| Formula | Space group | Case | Theory | Remark | Result |
|---|---|---|---|---|---|
| As2Ni5O12 | C2/m, no. 12 | (010) surface plane | RPBE | relaxed again to a volume 10% larger than its try's | DFT-RPBE adsorption energy E_ads of Cl -0.28 eV |
| Ge2LaMg6 | C2/m, no. 12 | (001) surface plane | RPBE | - | DFT-RPBE adsorption energy E_ads of Cl -2.078 eV |
| Ni2PrSb2 | P4/nmm, no. 129 | - | RPBE | −1.97 eV on another face | DFT-RPBE adsorption energy E_ads of Cl -1.52 eV |
| Ca3In4Mg4 | Immm, no. 71 | (100) surface plane, slab: large | RPBE | - | DFT-RPBE adsorption energy E_ads of Cl -2.64 eV; energy of adsorption of OH (GGA-RPBE) -1.99 eV; energy of adsorption of Cl minus that of OH using the Hammer–Hansen–Nørskov revised PBE (RPBE) functional -0.65 eV |
| HoCo2Si2 | I4/mmm | (001) surface | RPBE | - | DFT-RPBE adsorption energy E_ads of Cl -2.239 eV |
| Al2LaSi2 | P-3m1, no. 164 | (10-11) surface plane | RPBE | - | DFT-RPBE adsorption energy E_ads of Cl -1.716 eV |
| perovskite GdNiO3 | Pnma, no. 62 | (010) surface plane, slab: large | RPBE | - | DFT-RPBE adsorption energy E_ads of Cl -1.04 eV |
| Ir6Zn5Si | Immm | (100) surface, slab: large | RPBE | - | DFT-RPBE adsorption energy E_ads of Cl -0.68 eV; energy of adsorption of OH (GGA-RPBE) 0.24 eV; energy of adsorption of Cl minus that of OH using the Hammer–Hansen–Nørskov revised PBE (RPBE) functional -0.92 eV |
| CN2Ti8 | C2/m, no. 12 | (001) surface plane | RPBE | - | DFT-RPBE adsorption energy E_ads of Cl -2.716 eV |
| InIrZn | Pnma, no. 62 | (101) surface plane, slab: large | RPBE | - | DFT-RPBE adsorption energy E_ads of Cl -0.87 eV; energy of adsorption of OH (GGA-RPBE) 0.00 eV; energy of adsorption of Cl minus that of OH using the Hammer–Hansen–Nørskov revised PBE (RPBE) functional -0.874 eV |
| AgGa5Mg6 | Cmmm, no. 65 | (132) surface plane | RPBE | relaxed again to a volume 9% larger than its try's | DFT-RPBE adsorption energy E_ads of Cl -1.569 eV |
| η2-AlCu | C2/m, no. 12 | - | RPBE | −1.16 eV and −1.52 eV on other faces | DFT-RPBE adsorption energy E_ads of Cl -1.30 eV |